With r²SCAN+rVV10, we obtain for Yb-substituted wurtzite AlN (25% cation-site substitution) (fully relaxed, single Al₃₆Yb₁₂N₄₈ SQS) an effective coordination number of aluminum of 4.0, a mean bond length of aluminum atoms of 1.910 Å, an effective coordination number of ytterbium of 4.0, a mean bond length of ytterbium atoms of 2.181 Å, an effective coordination number of nitrogen of 3.6 and a mean bond length of nitrogen atoms of 1.941 Å.